[PET-OMAD-S+D3(BJ) (machine-learned potential)] CaMg2PAs in P3m1: volume per atom = 21.0 A^3/atom